Computed values

Compound, Case, Functional, Remark, Result
hydroxylated hexagonal La2O3(0001) surface at a coverage of 10.0 OH nm⁻², "O atom (in C2H3O2; bonded to C, and to 2 La of the surface; accepting an H bond from O) of the adsorbed product of the step OH* + AcOH → OAc* + H2O, coverage 0.83 per nm²", r²SCAN+rVV10, "one of several forms of this termination; the surface is metastable, as it has a lower form; the product may have lower forms", "internuclear distance of the oxygen-carbon bond 1.28 angstrom; shortest O(adsorbate)–La(surface) bond length 2.65 angstrom; longest adsorbate–surface O–La bond 2.71 angstrom; accepted H-bond length (H···acceptor, O donor) 2.20 angstrom; z coordinate relative to the highest non-hydrogen atom of the slab without adsorbate 0.1 angstrom"
"hydroxylated wurtzite ZnO(0001), with 5.6 bridging OH per nm²", "O atom (in C2H7O3Sn; bonded to C and Sn) of the adsorbed product of the step O-Sn(OMe)3* + H2O → O-Sn(OH)(OMe)2* + MeOH (earlier: Sn(OMe)4 monomer binds at O-H and loses OMe as MeOH), coverage 0.92 per nm²", r²SCAN+rVV10, the slab has an unscreened polarization field; the product may have lower forms, internuclear distance of the oxygen-carbon bond 1.40 angstrom; internuclear distance of the oxygen-tin bond 2.04 angstrom; z coordinate relative to the highest non-hydrogen atom of the slab without adsorbate 1.8 angstrom
Ru(0001) slab with an ordered (2×2) overlayer of O adatoms in threefold hcp positions (¼ monolayer), "O atom (in C13H17HfO; bonded to C and Hf) of reacted Hf(MeCp)2Me(OMe) (split into C13H17HfO (on O) and CH3 (on Ru)), coverage 0.57 per nm²", r²SCAN+rVV10, other products may be lower, internuclear distance of the oxygen-carbon bond 1.40 angstrom; internuclear distance of the oxygen-hafnium bond 1.93 angstrom; z coordinate relative to the highest non-hydrogen atom of the slab without adsorbate 2.0 angstrom
hydroxylated (0001) surface of α-Al2O3 with a bridging OH density of 15.3 nm⁻², "O atom (in C6H14AlO2; bonded to C and Al; accepting an H bond from O; one of 2 alike) of the adsorbed product of the step O-H* + Al(OiPr)3 → O-Al(OiPr)2* + iPrOH, coverage 0.73 per nm²", r²SCAN+rVV10, the product may have lower forms, "internuclear distance of the oxygen-carbon bond 1.40 angstrom; internuclear distance of the oxygen-aluminum bond 1.80 angstrom; accepted H-bond length (H···acceptor, O donor) 1.77 angstrom; z coordinate relative to the highest non-hydrogen atom of the slab without adsorbate 2.1 angstrom"
pristine monoclinic ZrO2(-111), "O atom (bonded to C and Si, and to Zr of the surface; one of 3 alike) of intact adsorbed Si(OEt)4, coverage 0.75 per nm²", r²SCAN+rVV10, -, internuclear distance of the oxygen-carbon bond 1.45 angstrom; internuclear distance of the oxygen-silicon bond 1.74 angstrom; O(adsorbate)-Zr(surface) bond distance 2.31 angstrom; z coordinate relative to the highest non-hydrogen atom of the slab without adsorbate 1.2 angstrom
"HfO2(-111) (monoclinic, hydroxylated, 2.3 terminal OH nm⁻² + 2.3 bridging OH nm⁻²)", "O atom (bonded to C and Ti, and to Hf of the surface; one of 2 alike) of intact adsorbed Ti(OiPr)4, coverage 0.57 per nm²", r²SCAN+rVV10, -, internuclear distance of the oxygen-carbon bond 1.44 angstrom; internuclear distance of the oxygen-titanium bond 2.00 angstrom; O(adsorbate)-Hf(surface) bond distance 2.19 angstrom; z coordinate relative to the highest non-hydrogen atom of the slab without adsorbate 0.4 angstrom
structurally distorted (100)-oriented cubic TaN with a bare surface, "O atom (bonded to C and Si, and to Ta of the surface) of intact adsorbed SiMe3(OMe), coverage 0.65 per nm²", r²SCAN+rVV10, "the thin slab distorts; the surface is metastable, as it has a lower form; at best metastable, as a reacted form is lower", internuclear distance of the oxygen-carbon bond 1.45 angstrom; internuclear distance of the oxygen-silicon bond 1.71 angstrom; O(adsorbate)-Ta(surface) bond distance 2.32 angstrom; z coordinate relative to the highest non-hydrogen atom of the slab without adsorbate 1.7 angstrom